Calculated properties

Task: estimate the r2SCAN meta-GGA result for ZrAuAl (P-6m2, hexagonal).
Answer: interband part of Im ε(ω) at a photon energy of 0.5 eV 0.52, interband part of Im ε(ω) at a photon energy of 0.75 eV 6.0, interband part of Im ε(ω) at a photon energy of 1 eV 29, interband part of Im ε(ω) at a photon energy of 1.25 eV 22, interband part of Im ε(ω) at a photon energy of 1.5 eV 18 and interband part of Im ε(ω) at a photon energy of 2 eV 20

Task: estimate the r2SCAN meta-GGA result for LaZr3 (P4/mmm).
Answer: interband part of Im ε(ω) at a photon energy of 3 eV 12 and interband part of Im ε(ω) at a photon energy of 5 eV 6.0

Q: What does r2SCAN meta-GGA give for Ti3NiIr2InAl2 (Amm2, orthorhombic)?
A: The interband part of Im ε(ω) at a photon energy of 0.5 eV is 7.3, the interband part of Im ε(ω) at a photon energy of 0.75 eV is 17, the interband part of Im ε(ω) at a photon energy of 1 eV is 45, the interband part of Im ε(ω) at a photon energy of 1.25 eV is 44, the interband part of Im ε(ω) at a photon energy of 1.5 eV is 39 and the interband part of Im ε(ω) at a photon energy of 2 eV is 26.

Q: What does r2SCAN meta-GGA give for Hf5Rh6Pd (Immm, orthorhombic)?
A: The interband part of Im ε(ω) at a photon energy of 0.5 eV is 60, the interband part of Im ε(ω) at a photon energy of 0.75 eV is 34, the interband part of Im ε(ω) at a photon energy of 1 eV is 30, the interband part of Im ε(ω) at a photon energy of 1.25 eV is 25, the interband part of Im ε(ω) at a photon energy of 1.5 eV is 23 and the interband part of Im ε(ω) at a photon energy of 2 eV is 16.

Task: estimate the r2SCAN meta-GGA result for SrAgIn2 (R3m, rhombohedral).
Answer: interband part of Im ε(ω) at a photon energy of 0.5 eV 28, interband part of Im ε(ω) at a photon energy of 0.75 eV 28, interband part of Im ε(ω) at a photon energy of 1 eV 24, interband part of Im ε(ω) at a photon energy of 1.25 eV 20, interband part of Im ε(ω) at a photon energy of 1.5 eV 22 and interband part of Im ε(ω) at a photon energy of 2 eV 12

Task: estimate the r2SCAN meta-GGA result for YRu2Ga2B (P4/mmm, tetragonal).
Answer: interband part of Im ε(ω) at a photon energy of 3 eV 14 and interband part of Im ε(ω) at a photon energy of 5 eV 9.7

Q: What does r2SCAN meta-GGA give for SrAg8In4 (I4/mmm)?
A: The interband part of Im ε(ω) at a photon energy of 0.5 eV is 86, the interband part of Im ε(ω) at a photon energy of 0.75 eV is 42, the interband part of Im ε(ω) at a photon energy of 1 eV is 40, the interband part of Im ε(ω) at a photon energy of 1.25 eV is 32, the interband part of Im ε(ω) at a photon energy of 1.5 eV is 26 and the interband part of Im ε(ω) at a photon energy of 2 eV is 13.

Q: What does r2SCAN meta-GGA give for La2MgGa6 (P-3m1, trigonal)?
A: The interband part of Im ε(ω) at a photon energy of 0.5 eV is 52, the interband part of Im ε(ω) at a photon energy of 0.75 eV is 43, the interband part of Im ε(ω) at a photon energy of 1 eV is 58, the interband part of Im ε(ω) at a photon energy of 1.25 eV is 46, the interband part of Im ε(ω) at a photon energy of 1.5 eV is 38 and the interband part of Im ε(ω) at a photon energy of 2 eV is 31.

Q: What does r2SCAN meta-GGA give for Y2Ni3Ga4Al (P-4m2)?
A: The interband part of Im ε(ω) at a photon energy of 3 eV is 11 and the interband part of Im ε(ω) at a photon energy of 5 eV is 9.3.

Task: estimate the r2SCAN meta-GGA result for Sc2PtGa3 (Fmmm, orthorhombic).
Answer: interband part of Im ε(ω) at a photon energy of 0.5 eV 60, interband part of Im ε(ω) at a photon energy of 0.75 eV 28, interband part of Im ε(ω) at a photon energy of 1 eV 15, interband part of Im ε(ω) at a photon energy of 1.25 eV 20, interband part of Im ε(ω) at a photon energy of 1.5 eV 21 and interband part of Im ε(ω) at a photon energy of 2 eV 21

Task: estimate the r2SCAN meta-GGA result for TiRuIr6 (P4/mmm, tetragonal).
Answer: interband part of Im ε(ω) at a photon energy of 0.5 eV 140, interband part of Im ε(ω) at a photon energy of 0.75 eV 87, interband part of Im ε(ω) at a photon energy of 1 eV 64, interband part of Im ε(ω) at a photon energy of 1.25 eV 53, interband part of Im ε(ω) at a photon energy of 1.5 eV 47 and interband part of Im ε(ω) at a photon energy of 2 eV 35

Q: What does r2SCAN meta-GGA give for AgAl2 (P-3m1, trigonal)?
A: The interband part of Im ε(ω) at a photon energy of 0.5 eV is 85, the interband part of Im ε(ω) at a photon energy of 0.75 eV is 64, the interband part of Im ε(ω) at a photon energy of 1 eV is 43, the interband part of Im ε(ω) at a photon energy of 1.25 eV is 45, the interband part of Im ε(ω) at a photon energy of 1.5 eV is 47 and the interband part of Im ε(ω) at a photon energy of 2 eV is 24.

Task: estimate the r²SCAN+rVV10 result for MnGeAsO (P4/nmm).
Answer: interband part of Im ε(ω) at a photon energy of 0.5 eV 20, interband part of Im ε(ω) at a photon energy of 0.75 eV 20, interband part of Im ε(ω) at a photon energy of 1 eV 7.9, interband part of Im ε(ω) at a photon energy of 1.25 eV 5.5, interband part of Im ε(ω) at a photon energy of 1.5 eV 4.9 and interband part of Im ε(ω) at a photon energy of 2 eV 7.9

Q: What does r2SCAN meta-GGA give for In5Ga6Sn (C2/m)?
A: The interband part of Im ε(ω) at a photon energy of 0.5 eV is 120, the interband part of Im ε(ω) at a photon energy of 0.75 eV is 68, the interband part of Im ε(ω) at a photon energy of 1 eV is 54, the interband part of Im ε(ω) at a photon energy of 1.25 eV is 52, the interband part of Im ε(ω) at a photon energy of 1.5 eV is 38 and the interband part of Im ε(ω) at a photon energy of 2 eV is 20.

Task: estimate the r2SCAN meta-GGA result for Mg2Cu2Au3 (Cmmm, orthorhombic).
Answer: interband part of Im ε(ω) at a photon energy of 3 eV 5.6 and interband part of Im ε(ω) at a photon energy of 5 eV 4.3

Task: estimate the r2SCAN meta-GGA result for NbCrPt2 (P4/mmm, tetragonal).
Answer: interband part of Im ε(ω) at a photon energy of 3 eV 29 and interband part of Im ε(ω) at a photon energy of 5 eV 9.6